First-principles data

| compound | space group | theory | incompressibility [GPa] |
|---|---|---|---|
| orthorhombic AgAu5 | Cmmm | r2SCAN meta-GGA | 145 |
| trigonal BaMg2Sn2Sr | P-3m1 | r2SCAN meta-GGA | 30 |
| orthorhombic Ba3CCl4O3 | Pnma | r2SCAN meta-GGA | 35 |
| triclinic Fe2P2O7 (ferrous pyrophosphate) | P-1 | r2SCAN+U | 110 |